Calculated properties

crystal, space group, system, functional, remark, log₁₀ solubility of N (N/host atomic ratio) at 100 °C, log₁₀ solubility of N (N/host atomic ratio) at 400 °C, log₁₀ solubility of N (N/host atomic ratio) at 800 °C
Mo, Im-3m, "N bound to a monovacancy, vacancies in equilibrium, under 1 bar each of NH3 and H2, if no compound forms", RPBE on rescaled r²SCAN geometries, not checked against measurements, -30.2, -15.8, -9.0
Nb, Im-3m, "N interstitial (N_i), under 1 bar each of NH3 and H2, if no compound forms", PBEsol on rescaled r²SCAN geometries, "the same calculation in r2SCAN missed its lab check on heats of solution; beyond the dilute limit, so only a formal value", 26.7, 15.6, 10.6